Simulation summary

[Zr(C5H8NO4)(OH)3(H2O)]⁰(aq), octahedral, singlet, ligand bound by 2 carboxyl O, protonated at amine N; ligand, in any protonation state: L-glutamate / B3LYP-D4/C-PCM with 12 explicit outer waters / average Zr–O(carboxyl) bond length: 2.203 Å / mean Zr–O(hydroxido) bond length: 2.028 Å / d_avg(Zr–OH₂): 2.265 Å / number of H-bonds donated by the solute to the outer waters: 6 / number of hydrogen bonds donated to the solute by outer-shell water molecules: 6